DFT results

PBEsol run on TaRuAgCo (space group Pmmm, No. 47) finished: crystal density = 13.23 g/cm³, average nearest-neighbour interatomic distance = 2.639 angstrom, lattice parameter a = 3.557 angstrom, lattice parameter b = 3.899 angstrom, c-axis length = 4.061 angstrom, ⟨d⟩ from the Ag site to its 12 NNs = 2.718 angstrom
LDA run on TiZrSi4 (space group Amm2, No. 38) finished: crystal density = 4.685 g/cm³, average nearest-neighbour interatomic distance = 2.511 angstrom, lattice parameter a = 3.586 angstrom, lattice parameter b = 3.568 angstrom, c-axis length = 13.93 angstrom, ⟨d⟩ from the Zr site to its 10 NNs = 2.760 angstrom
PBE+D3(BJ) run on CuScCl2Br2 (space group Cm) finished: crystal density = 3.821 g/cm³, average nearest-neighbour interatomic distance = 2.502 angstrom, lattice parameter a = 12.37 angstrom, lattice parameter b = 3.693 angstrom, c-axis length = 6.495 angstrom, lattice parameter β (conventional cell) = 96.36 degrees
PBEsol run on Au (space group I4/mmm) finished: crystal density = 19.10 g/cm³, average nearest-neighbour interatomic distance = 2.832 angstrom, lattice parameter a = 3.452 angstrom, c-axis length = 2.873 angstrom, shortest distance between gold and a neighbouring atom = 2.832 angstrom [experiment: Au (fcc, Fm-3m): density = 19.32 g/cm³ (273 K)]
r2SCAN run on CoW2Ge3Si3 (space group I4mm, No. 107) finished: crystal density = 9.807 g/cm³, average nearest-neighbour interatomic distance = 2.503 angstrom, lattice parameter a = 3.262 angstrom, c-axis length = 23.20 angstrom, ⟨d⟩ from the Co site to its 10 NNs = 2.560 angstrom
PBE run on Hf3NbO8 (space group P2/m) finished: crystal density = 8.256 g/cm³, average nearest-neighbour interatomic distance = 2.080 angstrom, lattice parameter a = 4.890 angstrom, lattice parameter b = 3.189 angstrom, c-axis length = 9.755 angstrom, lattice parameter β (conventional cell) = 90.44 degrees
PBEsol run on Cd4S2SeTe (space group Cmmm, No. 65) finished: crystal density = 6.758 g/cm³, average nearest-neighbour interatomic distance = 2.778 angstrom, lattice parameter a = 7.971 angstrom, lattice parameter b = 11.26 angstrom, c-axis length = 3.946 angstrom, ⟨d⟩ from the Cd site to its 6 NNs = 2.808 angstrom
PBEsol run on D022 Pd3Ta finished: crystal density = 13.91 g/cm³, average nearest-neighbour interatomic distance = 2.739 angstrom, lattice parameter a = 3.874 angstrom, c-axis length = 7.960 angstrom, ⟨d⟩ from the Ta site to its 12 NNs = 2.764 angstrom [experiment: a = 3.89 Å (TiAl3 type (DO22))]